[r2SCAN] InAlO2 in R-3m, neutral In vacancy, 28-atom cell: maximum displacement of a host atom from its unrelaxed position = 0.060 angstrom
[r2SCAN] monoclinic YZr₅N₆ in C2/m, no. 12, neutral H at an interstitial site, supercell of 36 atoms: maximum displacement of a host atom from its unrelaxed position = 0.169 angstrom
[r2SCAN] monoclinic Sr₄BiBr₅ in C2/m, no. 12, neutral H at an interstitial site, supercell of 30 atoms: maximum displacement of a host atom from its unrelaxed position = 1.360 angstrom
[PBEsol] orthorhombic Cd₃ZnS₂Se₂ in Amm2, no. 38, neutral Se vacancy, supercell of 32 atoms: maximum displacement of a host atom from its unrelaxed position = 1.355 angstrom